DFT results

Crystal, Symmetry, Method, Result
orthorhombic Ru6AlSi5, "Immm, orthorhombic", r²SCAN, absorptive part of the interband relative permittivity at 3 eV 14; absorptive part of the interband relative permittivity at 5 eV 7.6
Y2Zr3Ni2, C2/m, r²SCAN, absorptive part of the interband relative permittivity at 0.5 eV 68; absorptive part of the interband relative permittivity at 0.75 eV 49; absorptive part of the interband relative permittivity at 1 eV 41; absorptive part of the interband relative permittivity at 1.25 eV 32; absorptive part of the interband relative permittivity at 1.5 eV 26; absorptive part of the interband relative permittivity at 2 eV 20
orthorhombic La2Au3Sb, "Pmm2, orthorhombic", r²SCAN, absorptive part of the interband relative permittivity at 0.5 eV 41; absorptive part of the interband relative permittivity at 0.75 eV 31; absorptive part of the interband relative permittivity at 1 eV 26; absorptive part of the interband relative permittivity at 1.25 eV 16; absorptive part of the interband relative permittivity at 1.5 eV 15; absorptive part of the interband relative permittivity at 2 eV 16
trigonal GaGeSb, "P-3m1, trigonal", r²SCAN+rVV10, absorptive part of the interband relative permittivity at 0.5 eV 2.2; absorptive part of the interband relative permittivity at 0.75 eV 4.0; absorptive part of the interband relative permittivity at 1 eV 3.6; absorptive part of the interband relative permittivity at 1.25 eV 5.4; absorptive part of the interband relative permittivity at 1.5 eV 13; absorptive part of the interband relative permittivity at 2 eV 12
orthorhombic La2YPt2AgIn3, "Amm2, orthorhombic", r²SCAN, absorptive part of the interband relative permittivity at 0.5 eV 40; absorptive part of the interband relative permittivity at 0.75 eV 26; absorptive part of the interband relative permittivity at 1 eV 29; absorptive part of the interband relative permittivity at 1.25 eV 34; absorptive part of the interband relative permittivity at 1.5 eV 33; absorptive part of the interband relative permittivity at 2 eV 16
orthorhombic Y2Ir3Ge5, "Ibam, orthorhombic", r²SCAN, absorptive part of the interband relative permittivity at 0.5 eV 60; absorptive part of the interband relative permittivity at 0.75 eV 31; absorptive part of the interband relative permittivity at 1 eV 20; absorptive part of the interband relative permittivity at 1.25 eV 19; absorptive part of the interband relative permittivity at 1.5 eV 20; absorptive part of the interband relative permittivity at 2 eV 13
tetragonal ordered BaMg0.8Zn0.2, "P4/mmm, tetragonal", r²SCAN, absorptive part of the interband relative permittivity at 0.5 eV 42; absorptive part of the interband relative permittivity at 0.75 eV 35; absorptive part of the interband relative permittivity at 1 eV 20; absorptive part of the interband relative permittivity at 1.25 eV 10; absorptive part of the interband relative permittivity at 1.5 eV 9.2; absorptive part of the interband relative permittivity at 2 eV 13
monoclinic Y6SbTe3S2, "C2/m, monoclinic", r²SCAN+rVV10, absorptive part of the interband relative permittivity at 3 eV 5.5; absorptive part of the interband relative permittivity at 5 eV 8.0
orthorhombic Y2AlSn, "Amm2, orthorhombic", r²SCAN, absorptive part of the interband relative permittivity at 0.5 eV 35; absorptive part of the interband relative permittivity at 0.75 eV 24; absorptive part of the interband relative permittivity at 1 eV 16; absorptive part of the interband relative permittivity at 1.25 eV 13; absorptive part of the interband relative permittivity at 1.5 eV 12; absorptive part of the interband relative permittivity at 2 eV 14
orthorhombic BaPdPt, "Imma, orthorhombic", r²SCAN, absorptive part of the interband relative permittivity at 0.5 eV 18; absorptive part of the interband relative permittivity at 0.75 eV 21; absorptive part of the interband relative permittivity at 1 eV 19; absorptive part of the interband relative permittivity at 1.25 eV 19; absorptive part of the interband relative permittivity at 1.5 eV 22; absorptive part of the interband relative permittivity at 2 eV 24
orthorhombic La4AgGaO, "Cmcm, orthorhombic", r²SCAN, absorptive part of the interband relative permittivity at 3 eV 8.1; absorptive part of the interband relative permittivity at 5 eV 4.2
tetragonal CaYRhPd, "P4mm, tetragonal", r²SCAN, absorptive part of the interband relative permittivity at 3 eV 6.9; absorptive part of the interband relative permittivity at 5 eV 7.5